DFT results

| Compound | Space group | Case | lab value | Theory | Remark | Result |
|---|---|---|---|---|---|---|
| Ga3AlSb2As2 | Pm | - | - | GGA-PBEsol | - | bulk modulus 60 GPa |
| Ca2MgPdZn | No. 44 | - | - | GGA-PBEsol | - | atomic volume 23 Å3/atom |
| CdCoO2 | R-3m | - | - | GGA-PBEsol | - | unit cell dimension a 3.052 Å; unit cell dimension c 16.25 Å |
| CdZnAsI | R3m | (11-20) surface, 4.4 Å film | - | GGA-PBEsol | - | avg. NN distance rNN 2.462 Å; z_max − z_min of the slab's atomic positions 3.261 Å; closest atom–atom distance 2.332 Å |
| GeSn2SiO8 | Imm2 | - | - | GGA-PBE | - | average bond length from Sn to its 6 closest atoms 2.062 Å |
| hcp elemental lead(0001) slab | - | film thickness 14.6 Å | Pb (Fm-3m): work function = 4.01 eV (photoelectric) | WC | - | work function Φ 3.6 eV |
| ordered In0.5Ga0.5As | No. 156 | Ge_Ga, biaxial ε∥ = -1.5% on (0001), doping level 1/9 | - | WC | doubtful: it includes the strain energy of another functional's geometry | substitutional energy 1.0 eV |
| stishovite (SiO2) | P42/mnm | (001) surface, 5.4 Å film | SiO2 (amorphous): electron affinity = 0.9 eV (300 K, approximate) | DFT-LDA | - | electron affinity (EA) 3.9 eV |
| Na2SeO | No. 123 | - | - | MACE-MPA-0 (machine-learned potential) | - | E_f -0.9 eV/atom |
| ordered In0.75Ga0.25As0.5Sb0.5 | No. 6 | Cu_i^{×}, 32-atom supercell, elemental reference states | - | DFT-LDA | doubtful: it includes the strain energy of another functional's geometry | ΔEf 0.4 eV |
| Ta3Nb4VC8 | Cm | - | - | GGA-PBEsol | - | E_f -0.2 eV/atom |
| HfSeTe | No. 156 | isolated sheet, thickness 1 layer | - | GGA-PBE | doubtful: it includes the strain energy of another functional's geometry | E_f -1.2 eV/atom |